1. Sn6Mg2Li2Na2B9N9Se16 in P-6m2: HSEsol computed E_gap 1.26 eV
2. GaBeBr3 in P21/c: DD-r2SCANH with spin-orbit coupling computed E_gap 5.09 eV
3. olivine-type LuNaSiO4: DD-r2SCANH with spin-orbit coupling computed E_gap 8.00 eV
4. TaCuS2 in P3m1, treated as non-magnetic: r2SCAN computed E_gap 0.00 eV
5. Sn3CaNaGeAs4 in R-3m: HSE06 computed E_gap 0.00 eV
6. Sn2Ca3Se2S3 in I4/mmm: HSE06 computed E_gap 0.21 eV
7. GdRuO4 in C2/c: HSE06 computed E_gap 2.20 eV
8. Ag2BiF5 in Pnma: HSE06 computed E_gap 2.65 eV
9. CuHgBeAlTe4 in Pc: HSE06 computed E_gap 1.83 eV
10. Al2BiLaO6 in Cmc21: HSE06 computed E_gap 4.37 eV
11. SrZr2N3 in P-3m1: r2SCAN computed E_gap 0.00 eV
12. GaRbPo2 in I4/mcm: r2SCAN computed E_gap 0.79 eV
13. 1T-ZrS2 in P-3m1: DD-r2SCANH with spin-orbit coupling computed E_gap 1.85 eV [lab value: band gap = 1.68 eV (C6, indirect)]
14. Ni2Li2NaO4 in C2/m: r2SCAN computed E_gap 0.00 eV
15. ReMoMnSr2TlO12 in C2/c: HSE06 computed E_gap 1.84 eV
16. Ba2K2Te3 in P4/nmm: HSE06 computed E_gap 2.46 eV
17. Ga2MgGeP4 in I-42m: evGW0 computed E_gap 2.45 eV
18. AlS in R3m: HSE06 computed E_gap 2.15 eV
19. IrSiTe in C2/c: DD-r2SCANH with spin-orbit coupling computed E_gap 1.31 eV
20. TbCsS2 in P63/mmc: HSE06 (remark: 4f levels left out) computed E_gap 3.06 eV
21. LiCr4Tc(CO)20(C2HNF2)3(CN)F2 in P1: r2SCAN+rVV10 computed E_gap 2.10 eV
22. AlCaSiN3 in Cc: DD-r2SCANH computed E_gap 5.59 eV [lab value: AlCaSiN3 (Cmc21): optical gap = 5.3 eV (powder, absorption edge, approximate, diffuse reflection)]
23. Mg2Ba8Li6NF23 in Imm2: r2SCAN computed E_gap 2.58 eV
24. monoclinic Y2O3 in C2/m: r2SCAN0 computed E_gap 6.76 eV [lab value: Y2O3 (Ia-3): band gap = 5.5 eV]